First-principles data

Compound, Symmetry, System, Theory, Remark, Result
ferroelectric orthorhombic HfO2, -, "tungsten-on-hafnium substitution (W_Hf), charge 0, spin 1, about C1 symmetry, nucleus: Hf with 7 O at 2.03 to 2.25 Å, 3.48 Å from the atom with the most spin", DD-PBE0 on HSE06 geometries, the electron may be partly the host's own, spin density integrated over the atom's Voronoi cell 0.004 electrons
hafnium zirconium oxide (HfZrO4), #7, "yttrium-on-hafnium substitution (Y_Hf), polar orthorhombic phase, Hf and Zr in alternate (001) planes, charge 0, spin 1/2, about C1 symmetry, nucleus: Hf with 7 O at 2.02 to 2.22 Å, 2.21 Å from the atom with the most spin", DD-PBE0 on HSE06 geometries, "a lower, rearranged state exists; the defect's images may have set the spin's place", spin density integrated over the atom's Voronoi cell -0.017 electrons
hafnon (HfSiO4), -, "nitrogen–titanium defect pair (N_O–Ti_Hf), charge 0, spin 1/2, about Cs symmetry, nucleus: Si with 3 O at 1.62 to 1.63 Å and 1 N at 1.73 Å, 1.73 Å from the atom with the most spin", DD-PBE0 on HSE06 geometries, -, spin density integrated over the atom's Voronoi cell 0.015 electrons
gallium nitride (GaN), -, "iron–tin defect pair (Fe_Ga–Sn_Ga), charge +1, spin 5/2, about Cs symmetry, nucleus: Sn with 4 N at 2.03 to 2.04 Å, part of the defect, 3.24 Å from the atom with the most spin", r²SCAN on HSE06 geometries, -, spin density integrated over the atom's Voronoi cell 0.009 electrons
gallium arsenide (GaAs), -, "silicon–vacancy defect pair (Si_As–V_As), charge +1, spin 1/2, about Cs symmetry, nucleus: Ga with 4 As at 2.45 to 2.48 Å, 4.03 Å from the atom with the most spin", HSE06, this charge is never the stable one, spin density integrated over the atom's Voronoi cell 0.017 electrons; site-projected net spin of s character (PAW sphere) 0.004 electrons; PAW-sphere p spin population of the atom 0.009 electrons; atomic d spin population ρd (PAW sphere) 0.002 electrons
rutile TiO2, #136, "palladium-on-titanium substitution (Pd_Ti), charge +2, spin 1, about Cs symmetry, nucleus: Ti with 6 O at 1.82 to 2.18 Å, 2.18 Å from the atom with the most spin, mean of 2 alike", PBEsol on HSE06 geometries, "a lower, rearranged state exists", spin density integrated over the atom's Voronoi cell -0.014 electrons
Si, -, "germanium–copper defect pair (Ge_Si–Cu_i), charge 0, spin 1/2, about C2v symmetry, nucleus: Cu with 9 Si at 2.42 to 2.76 Å and 1 Ge at 2.79 Å, part of the defect and with the most spin", r²SCAN on HSE06 geometries, probably depends on the cell's size, spin density integrated over the atom's Voronoi cell 0.105 electrons
monoclinic ZrO2, P21/c, "F on O's site next to Y on Zr's site, charge +1, spin 1/2, on the O site with 3 Zr at a mean 2.09 Å, about C1 symmetry, nucleus: Y with 6 O at 2.17 to 2.40 Å and 1 F at 2.23 Å, part of the defect, 2.4 Å from the atom with the most spin", PBEsol on HSE06 geometries, -, spin density integrated over the atom's Voronoi cell -0.001 electrons
beta-Si3N4, P63/m, "C on Si's site next to Ge on Si's site, charge +1, spin 1/2, about C1 symmetry, nucleus: Si with 4 N at 1.72 to 1.73 Å, 1.72 Å from the atom with the most spin", PBEsol on HSE06 geometries, -, spin density integrated over the atom's Voronoi cell 0.011 electrons
quartz (SiO2), #154, "tin–copper defect pair (Sn_Si–Cu_i), charge 0, spin 1/2, about C1 symmetry, nucleus: Cu with 3 O at 1.97 to 2.05 Å, part of the defect, 3.0 Å from the atom with the most spin", r²SCAN on HSE06 geometries, this charge is never the stable one, spin density integrated over the atom's Voronoi cell 0.026 electrons
rutile SnO2, -, "calcium-on-tin substitution (Ca_Sn), charge 0, spin 1, about C2v symmetry, nucleus: Sn with 6 O at 1.96 to 2.14 Å, 2.14 Å from the atom with the most spin, mean of 2 alike", PBEsol on HSE06 geometries, -, spin density integrated over the atom's Voronoi cell -0.007 electrons
Ge, -, "hydrogen interstitial (H_i), at the measured lattice, charge 0, spin 1/2, about D3d symmetry, nucleus: Ge with 4 Ge at 2.43 to 2.45 Å, 3.71 Å from the atom with the most spin, mean of 6 alike", HSE06, this charge is never the stable one; probably depends on the cell's size, spin density integrated over the atom's Voronoi cell 0.013 electrons; site-projected net spin of s character (PAW sphere) 0.003 electrons; atomic d spin population ρd (PAW sphere) 0.002 electrons